First-principles data

Within RPBE on r2SCAN geometries, Ti on Ni's site in Ni2Si in Pnma (the lowest of the inequivalent sites) (remark: not checked against measurements) is found to have a solution energy (against bulk Ti and bulk Ni) of 0.19 eV.
Interstitial Rh in HfN in Fm-3m was studied in RPBE on r2SCAN geometries (remark: not checked against measurements; it pushes an atom of N off its site), where its solution energy (against bulk Rh) equals 7.73 eV.
An interstitial I atom in Ni$_{2}$Al$_{3}$ in P$\bar{3}$m1, #164 (lowest-energy site, I referenced to gas-phase I2) was studied in r2SCAN+rVV10 on rescaled r2SCAN geometries (remark: not checked against measurements; the lowest interstitial has a host atom off its site, which may take a high barrier to reach; in the undisturbed crystal it would dissolve less, bind to vacancies much more strongly and perhaps move faster), where its solution energy (without zero-point energy) equals 4.13 eV and its solution energy (with zero-point energy from r2SCAN) equals 4.15 eV.
A Sb-for-Si substitution in MoSi$_{2}$ in I4/mmm, #139 was studied in PBEsol on r2SCAN geometries (remark: not checked against measurements; may not be converged with the cell's size), where its solution energy (against bulk Sb and bulk Si) equals 2.23 eV.
I trapped at a vacancy of Al in TiAlN2 in I41/amd (I next to 6 N and 1 Ti, one Ti atom moved from its own site to a site of Al, including the vacancy's formation, I taken from HI with release of H2, removed Al referred to the pure element) was studied in DFT (r2SCAN) (remark: not checked against measurements), where its solution energy (without zero-point energy) equals 11.59 eV and its solution energy (with zero-point energy) equals 11.62 eV.
Within DFT (r2SCAN), Si interstitial in a-Ru$_{72}$B$_{28}$ (initial guess: largest voids, structure relaxed, mean across sites) (remark: not checked against measurements; a learned potential made the glass) is found to have a solution energy (against bulk Si) of -0.66 eV and a solution energy at the easiest hop's saddle (against bulk Si) of 0.57 eV.